## In<sub>3</sub>Al<sub>2</sub>LaTe<sub>6</sub> (Cm, no. 8)
DFT (LDA) results
formation energy referenced to the R3m phases of LaInTe<sub>2</sub> and AlInTe<sub>2</sub>: 42.18 meV per atom